Within PBEsol on HSE06 geometries, W in an interstitial position in baddeleyite-type hafnium dioxide (-3 charge state, S = 1/2, symmetry close to C1) (remark: this charge is never the stable one) is found to have a summed spin population Σρ(Hf) of 0.24 electrons, a summed spin population Σρ(O) of 0.34 electrons and a summed spin population Σρ(W) of 0.42 electrons.